Simulation summary

Formula; Case; Theory; Remark; Result
monoclinic hafnium oxide; S_O–Hᵢ complex, charge -1, on the O site with 3 Hf at 2.04 to 2.14 Å, atom: Hf with 1 H at 1.91 Å, 6 O at 2.04 to 2.38 Å and 1 S at 2.38 Å, 1.9 Å from the defect; PBEsol ΔSCF on r2SCAN geometries; "such values missed their lab check, which had only other elements; the frozen core may make Hf's shifts 10 to 20% too large"; core-level Hf 4f binding-energy shift (relative to the perfect crystal) -0.98 eV
the reaction CHOH* → HCO* + H* on Ir(211); -; rev-vdW-DF2; this method missed its lab check; activation barrier from the adsorbed reactant 0.68 eV